DFT results

When interstitial H in amorphous In-Zn-O with an In/Zn atomic ratio of 2/1 (168-atom model no. 8) is calculated with DFT-HSE06 (remark: a learned potential made the glass; not checked against measurements; the RPA puts such levels lower in energy; corrected for the glass's own relaxation), the depth of the (+1/-1) level below the conduction band edge with each charge state at its most stable site and only the hydride counted at -1 is -1.34 eV and the energy of the conduction band minimum relative to the (+1/-1) transition level, between each charge state's most favourable site is -1.00 eV.
When V_O with added S near the a-SiO2/a-InGaZnO4 interface (model 2) (1.2 Å deep in a-InGaZnO4, measured from interface 1) is calculated with HISS (remark: one site in one model; the defect moves or rebonds away from this site; a nearby site is lower; a lower structure may be missing; its depth differs with its charge; not checked against measurements), the passivation reaction energy (negative if exothermic) exchanging atoms with orthorhombic S8 (Fermi level at mid-gap of amorphous InGaZnO4) is 0.57 eV and the passivation energy by reaction with H2S and release of H2, negative if exothermic, Fermi level at midgap of amorphous InGaZnO4 is 1.06 eV.
We ran DFT-PBEsol on tetragonal (P42/nmc) HfO2 with N on 1.56% of the anion sites and F on 1.56% of the anion sites (no external stress, supercell composition Hf32O62NF) (remark: not checked against measurements; the tetragonal cell is distorted, and is tetragonal only on average; the atoms moved further after the cell was relaxed, which leaves some stress) and found that its one third of the trace of the optical dielectric tensor is 5.14.
We ran RPBE//rev-vdW-DF2 on the reaction SiCl2F2* → SiClF2* + Cl* on Si-terminated PtSi(011) (axes b < a < c) (remark: not checked against measurements) and found that its ΔE of reaction with adsorbates at infinite separation is -1.29 eV.
When F at the bcc Mo Σ9 (114)[1-10] symmetric tilt GB (one impurity atom per 0.84 nm²) is calculated with DFT-PBEsol (remark: the same calculation in r2SCAN missed its lab check), the E_seg at the most favorable segregation site, relative to a substitutional site in bulk Mo (negative if bound) is -2.66 eV.
When an In atom (bonded to 5 O; 3.41 Å from the defect) at interstitial H (charge +1; as a hydroxyl; nearest metals In at 2.4 Å, In at 2.8 Å, Zn at 2.8 Å, In at 2.8 Å and In at 2.9 Å) in amorphous InGaZnO_x (In/Ga/Zn molar ratio 3/1/1) is calculated with HSE06 on r2SCAN geometries (remark: such values missed their lab check, which had only other elements; a learned potential made the glass), the indium-115 quadrupolar coupling C_Q is -87 MHz.
We ran DFT-r2SCAN on the bcc Mo(110) / Ca-terminated CrB-type CaSi(010) junction (listed bottom to top, common cell with 15:6 surface unit cells, peak strain 0.5%, successive crystals' close-packed directions rotated 19°) (remark: an idealized interface; a lower structure may exist) and found that its net charge per unit area of the bottom Mo from Bader analysis is -0.9 e/nm² and its net Bader charge per unit area on the top CaSi is 0.9 e/nm².
We ran LAK ΔSCF on r2SCAN geometries on an O atom (of a hydroxyl; neighbours Zn at 2.05 Å (which has 3 O), In at 2.14 Å (5 O); H at 0.973 Å; 0.97 Å from the defect) at interstitial H (charge -1; as a hydroxyl; nearest metals Zn at 2.6 Å, In at 2.8 Å, Ga at 2.9 Å, Ga at 2.9 Å and In at 3.1 Å) in amorphous InGaZnO4 of low density (5.53 g/cm³) (remark: a learned potential made the glass; it may ionize in a larger cell; metals trap two of the electrons, and in HSE06 such forms are almost never as stable as charge +1; without the cell's charged background, about 0.2 eV higher per unit of positive charge) and found that its O 1s XPS binding energy shift vs. the mean over O atoms in the defect-free film is 0.26 eV.
When a slab model of the orthorhombic Pca21 ZrO2 (100) surface (free-standing, 4 cation layers) (polar along c, each face carrying 2 × 2 F in place of 2 O per 26 Å²) is calculated with LDA on r2SCAN+rVV10 geometries (remark: not checked against measurements), the surface energy σ (mean of both faces, relative to the crystal and free HF and H2O at 0 K) is -1.16 J/m2, the total energy referenced to the monoclinic (P21/c) bulk crystal and isolated HF and H2O at T = 0 K is -425.5 meV per cation, the parent bulk phase energy with the monoclinic (P21/c) bulk set to zero is 40.1 meV per cation, the E_sub per substitution of 2 F for one O on the pristine slab, using HF and producing H2O (negative when energetically favoured) is -2.566 eV and the unsigned vacuum potential jump ΔV_vac between opposite faces is 0.00 eV.
We ran PBE0-D3(BJ)//ωB97X-D3(BJ) on the Si(CH3)3(OCH3)···cyclo[OSiH2OSiH2] reactant complex leading to Si(CH3)3(OSiH2OSiH2OCH3) in the gas phase (singlet; second reactant: a molecular model of a siloxane ring of two Si; surface modeled: silica) (remark: not checked against measurements) and found that its ΔH_298 with respect to the isolated reactants is -29.3 kJ mol⁻¹.
When substitutional Cd (Cd_Si) in diamond cubic elemental silicon [Fd-3m] (most stable configuration of each charge state) is calculated with DFT-HSE06 (remark: the spin is unsure), the charge-state transition level (+/0) referenced to the VBM is 0.20 eV, the dε(+1/0)/dP, referenced to the VBM is -6 meV/GPa and the shift per unit pressure of the (+1/0) trap depth measured from the conduction band edge, EC − ET is -12 meV/GPa.
When one NH3 molecule on free-standing monolayer h-BN with a ten-atom hole (two fused rings) whose 8 rim atoms each carry one H (the relaxed defect's two sides differ, and one is called the upper, in its physisorption well on the upper side) is calculated with r2SCAN+rVV10, the height of its centre of mass above the sheet's mid-plane is 1.58 Å, the in-plane separation between the molecular center of mass (COM) and the center of the defect is 0.15 Å, the angle between the line from the molecule's N to the mean of its H and the normal that points away from the sheet is 50 degrees, the molecular Bader charge is 0.01 e, the closest N(molecule)···H(sheet) contact is 2.32 Å and the shortest distance from the molecule's H to the sheet's H is 2.15 Å.
We ran CCSD(T)//PBE0-D3(BJ) on the gas-phase reaction Sn(tBu)(NMe2)3 → SnH(tBu)(NMe2)2 + MeN=CH2 (remark: not checked against measurements) and found that its enthalpy of activation, ΔH‡, at T = 298 K for one step is 231.2 kJ mol⁻¹.
We ran DFT-r2SCAN on C on Si's site next to interstitial H in 4H-SiC [P63mc] (4H polytype, charge +1, Cs symmetry, atom: the defect's H, with 1 C as neighbours) and found that its maximum eigenvalue of the atom's 3×3 on-site Hessian block (all other atoms frozen) is 31.4 eV/Å², its intermediate principal value of the onsite force-constant tensor Φii (all other atoms clamped) is 2.15 eV/Å², its on-site force constant along the softest direction (all other atoms fixed) is 2.10 eV/Å² and its decrease in harmonic zero-point energy on replacing hydrogen with deuterium is 78 meV.
We ran r2SCAN+rVV10 on the reaction Ta-O + NH3 → Ta-NH2 + H-O of one molecule with one Ta-O bond in amorphous Ta2O5 (at one 2.04 Å bond picked for a low transition state, with the attacked Ta bonded to 6 O, and the leaving O to 2 Ta at an angle of 159° to the bond) (remark: a learned potential made the glass; the attacked bond doesn't fully break) and found that its calculated Eg(Γ) of the product cell is 3.70 eV.
We ran DFT-PBEsol on the {100}-microfaceted close-packed step (A step) on the (111) surface of cubic Cu (copper) [Fm-3m] (non-reconstructed (112) vicinal slab, 1 ML step height, 5.8 Å terrace width) and found that its step relaxation energy per period (unrelaxed minus relaxed) is 40 meV, its total coordination deficit per step period relative to the terraces (r_cut = 3.03 Å) is 2, its periodicity L along the step direction is 2.52 Å and its height of the surface step is 2.06 Å.